Computed values

optB88-vdW//r²SCAN+rVV10 predicts that the reaction Ru(PhEt)(Et-chd·H)* + H2 → RuH(PhEt)(Et-chd·H)* + H* (with that H on an atom that held the fragment) on amorphous HfO2 with 6.7 OH sites per square nanometer on which Ru(PhEt)(Et-chd) has chemisorbed by Ru-O bond formation and H transfer from surface O-H to the Et-chd ligand (surface cell area 1.19 nm²) (remark: not checked against measurements; one patch of a glass that a learned potential made; the precursor's own reaction is doubtful) has an adsorbed-product state energy with respect to the isolated reactants of 1.05 eV.